DFT results

Crystal	Space group	Case	Functional	Remark	Result
tetragonal RaNa2SiS4	I-42m, #121	-	PBEsol	-	photon energy at which the absorption coefficient reaches 10 μm⁻¹ 3.930 eV; optical reflectivity at a wavelength of 589 nm 16.08 %; refractive index n (λ = 589 nm) 2.339; extinction coefficient k at 589 nm 0.000; refractive index n (λ = 193 nm) 2.342; extinction coefficient k at 193 nm 1.512
triclinic CsLi2YBr6	P1, #1	zinc incorporated on the lithium sublattice (site 2 of 2), 1 of 6 replaced	r2SCAN	-	substitution energy E_sub 3.45 eV
cubic MnPtCuAl	F-43m, #216	(110) facet, film thickness 4.2 Å	vdW-DF-cx	-	maximum local spin moment 4.021 μB
hexagonal Sc3Rh2In3	P-62m, #189	(10-10) facet, film thickness 19.2 Å	HSE06	doubtful	electronic DOS in a window of about ±0.2 eV centered on the Fermi energy 0.455 states/eV per atom
Sr2Ag3In6	P-62m	(10-10) surface, 7.3 Å film	r2SCAN	-	work function 3.34 eV
rhombohedral ordered Sc0.25In0.5Al0.25N	R3m, #160	(11-20) facet, film thickness 4.7 Å	HSE06	doubtful: the run may have ended in a false, metastable or unconverged electronic or spin state	work function 4.67 eV
Co3Al2Si	P4/mmm	-	HSE06	-	electronic DOS in a window of about ±0.4 eV centered on the Fermi energy 0.249 states/eV per atom; spin polarization near the Fermi level 13.27 %; maximum local spin moment 0.863 μB
orthorhombic Ag2Cu3Al8	Cmmm, #65	(110) facet, film thickness 20.5 Å	HSE06	-	electronic DOS in a window of about ±0.2 eV centered on the Fermi energy 0.230 states/eV per atom